Computed values

rigid-ion Morse (force field) gives BaSrZrO4 (Cmcm) (remark: doubtful: the cell and its end members may not have kept one structure) a formation energy referenced to the I4/mmm phases of Sr₂ZrO₄ and Ba₂ZrO₄ of 7.914 meV/atom.
SevenNet-0 (machine-learned potential) gives ordered Ba₀.₅Sr₁.₅ZrO₄ (Amm2) (remark: doubtful: the cell and its end members may not have kept one structure) a formation energy referenced to the I4/mmm phases of Sr₂ZrO₄ and Ba₂ZrO₄ of 8.778 meV/atom.